Simulation summary

Y3Rh7P2 (Cmmm) by r²SCAN → ε′(633 nm) -1.3, dielectric loss factor ε″ at 633 nm wavelength 27
Mg-Rh-Bi compound Mg5Rh6Bi (Cmmm) by r²SCAN → ε′(633 nm) -4.2, dielectric loss factor ε″ at 633 nm wavelength 18
lanthanum platinum germanide (La3Pt8Ge3) (C2/m) by r²SCAN → ε′(633 nm) -0.21, dielectric loss factor ε″ at 633 nm wavelength 18
Mg-Mo-Ir compound MgMo2Ir3 (P4/mmm) by r²SCAN → ε′(633 nm) 0.69, dielectric loss factor ε″ at 633 nm wavelength 35
yttrium palladium silicide (YPd5Si2) (Immm) by r²SCAN → ε′(633 nm) -6.5, dielectric loss factor ε″ at 633 nm wavelength 20
yttrium aluminum germanide (Y2AlGe2) (P4/mbm) by r²SCAN → ε′(633 nm) 9.7, dielectric loss factor ε″ at 633 nm wavelength 26
scandium platinum zinc silicide (Sc3PtZn3Si2) (P-62m) by r²SCAN → ε′(633 nm) 5.6, dielectric loss factor ε″ at 633 nm wavelength 21
barium strontium aluminum antimonide (BaSr2Al2Sb4) (C2/m) by r2SCAN+rVV10 → ε′(633 nm) 11, dielectric loss factor ε″ at 633 nm wavelength 11
hafnium palladium antimonide (HfPdSb) (Pnma) by r²SCAN → ε′(633 nm) 4.9, dielectric loss factor ε″ at 633 nm wavelength 18
MnNi4Zn3 (R-3m) by r²SCAN → ε′(633 nm) -4.7, dielectric loss factor ε″ at 633 nm wavelength 16
platinum rhodium selenide (PtRhSe4) (C2/m) by r2SCAN+rVV10 → ε′(633 nm) 7.0, dielectric loss factor ε″ at 633 nm wavelength 19
CaCrGe3 (P63/mmc) by r²SCAN → ε′(633 nm) 16, dielectric loss factor ε″ at 633 nm wavelength 28
Zr-Pd-Ga compound ZrPdGa (P-6m2) by r²SCAN → ε′(633 nm) 3.5, dielectric loss factor ε″ at 633 nm wavelength 14
yttrium scandium copper silicide (YSc2Cu4Si4) (Immm) by r²SCAN → ε′(633 nm) 9.4, dielectric loss factor ε″ at 633 nm wavelength 21
Sr-Au compound SrAu3 (Pmmm) by r²SCAN → ε′(633 nm) -7.1, dielectric loss factor ε″ at 633 nm wavelength 15
CaPdP (Pmc21) by r²SCAN → ε′(633 nm) 5.4, dielectric loss factor ε″ at 633 nm wavelength 14
Ca-Al compound CaAl (I4/mmm) by r²SCAN → ε′(633 nm) -6.5, dielectric loss factor ε″ at 633 nm wavelength 17
barium calcium gold oxide (Ba2CaAuO6) (Fm-3m) by r²SCAN → ε′(633 nm) 4.2, dielectric loss factor ε″ at 633 nm wavelength 0.02
Sc-Ir-Ga compound Sc8IrGa3 (P63mc) by r²SCAN → ε′(633 nm) 1.7, dielectric loss factor ε″ at 633 nm wavelength 20
strontium gold germanide (SrAuGe3) (I4mm) by r²SCAN → ε′(633 nm) 2.3, dielectric loss factor ε″ at 633 nm wavelength 18
barium silver oxide (BaAgO2) (P4/mmm) by r²SCAN → ε′(633 nm) 0.01, dielectric loss factor ε″ at 633 nm wavelength 1.1
Nb-V-Mo compound Nb3VMo8 (Immm) by r²SCAN → ε′(633 nm) -0.14, dielectric loss factor ε″ at 633 nm wavelength 27
Mg-Cu-Ga compound Mg2Cu2Ga (Immm) by r²SCAN → ε′(633 nm) -13, dielectric loss factor ε″ at 633 nm wavelength 9.4
rhodium silicide (RhSi) (P21/c) by r²SCAN → ε′(633 nm) 12, dielectric loss factor ε″ at 633 nm wavelength 20
NiIr2 (P-3m1) by r²SCAN → ε′(633 nm) -23, dielectric loss factor ε″ at 633 nm wavelength 26
MoPd4Pt5 (P4/mmm) by r²SCAN → ε′(633 nm) -21, dielectric loss factor ε″ at 633 nm wavelength 23
Sc6Ni2Ge (Immm) by r²SCAN → ε′(633 nm) 0.15, dielectric loss factor ε″ at 633 nm wavelength 18
Nb-Fe-Au compound NbFe4Au (F-43m) by r²SCAN → ε′(633 nm) -0.05, dielectric loss factor ε″ at 633 nm wavelength 24
MgAg6Au5 (C2/m) by r²SCAN → ε′(633 nm) -17, dielectric loss factor ε″ at 633 nm wavelength 3.5
lanthanum palladium phosphide (La3Pd7P4) (C2/m) by r²SCAN → ε′(633 nm) 7.0, dielectric loss factor ε″ at 633 nm wavelength 18
Zr-Ru-In compound ZrRuIn5 (P4/mmm) by r²SCAN → ε′(633 nm) 5.3, dielectric loss factor ε″ at 633 nm wavelength 17
BaPd2Ga2Al (Cmcm) by r²SCAN → ε′(633 nm) -4.3, dielectric loss factor ε″ at 633 nm wavelength 15